otherwise H-covered Si(001)-2×1, band of the umbrella of SiH3 bonded to Ge (one mode per cell) at the reacting site after the step SiH3CH3(g) → SiH3* + CH3* (at the two atoms of one dimer (bare Si and bare Ge)), 2.4 nm² cell / r2SCAN+rVV10 (remark: the product may have lower forms) / band position (harmonic approximation): 857 cm^-1 / ω_harm (D in place of H): 632 cm^-1
InP, Si–vacancy defect pair (Si_In–V_P), charge +1, Cs symmetry, local vibrational mode: the 3rd highest of 5, in a phonon gap / PBEsol at r2SCAN's lattice (remark: its lab check passed, but had no case like this) / harmonic wavenumber for a supercell of 64 lattice sites with single-k-point sampling: 183 cm^-1
HfO2 (Pca21), Al on Hf's site next to Si on Hf's site, charge -1, C1 symmetry, local vibrational mode: the 3rd highest of 3 / PBEsol at r2SCAN's lattice (remark: its lab check passed, but had no case like this; may lie within the host's longitudinal optical band) / harmonic wavenumber ν̃: 806 cm^-1
GaN, Mn–N defect pair (Mn_Ga–N_i), charge -1, Cs symmetry, local vibrational mode: the highest of 3, mainly a stretch of N-N / r²SCAN / harmonic wavenumber ν̃: 1113 cm^-1 / harmonic vibrational frequency with the defect's ¹⁴N replaced by ¹⁵N: 1095 cm^-1 / vibrational frequency in the harmonic approximation with an N at 1.43 Å from the defect's N labeled as ¹⁵N rather than ¹⁴N: 1095 cm^-1